Calculated properties

NiCu3Al [R3m] | r2SCAN meta-GGA (remark: doubtful) | DOS spin polarization near E_F: -18.88 %
CoAgCu4 [P4mm], (110) surface, 5.5 Å film | DFT (PBEsol) (remark: doubtful) | DOS spin polarization near E_F: -49.14 %